{"compound": "Zn4Sn3GeO12", "space_group": "Cm", "method": "DFT-PBE", "mean nearest-neighbour (NN) distance of germanium for a coordination number of 4 [angstrom]": 1.775, "mean nearest-neighbour (NN) distance of tin for a coordination number of 4 [angstrom]": 1.961}
{"compound": "monoclinic Hf6Al2CN", "space_group": "C2/m, monoclinic", "method": "DFT-PBE", "volume [Å³ per atom]": 17}